Compound	System	Theory	Remark	E_vac − E_CBM [eV]
ordered InTe₀.₅Se₀.₅	two-dimensional (2D) nanosheet, bilayer, 180° twist, Se on top of In	optB88-vdW	doubtful	3.96